Computed values

## Al on a Si site at the Si-terminated NiSi2(111)/N-terminated TiN(111) coincidence interface, solute occupying the most compressed Si site, one per 0.88 nm², surface cells matched 7:12, rotated by 10.9°, TiN strained -2.8% and -2.8%
r2SCAN results
remark: not checked against measurements; an idealized interface, with no sites tried inside the TiN
segregation energy from a substitutional site in bulk NiSi2 (negative if bound): 0.33 eV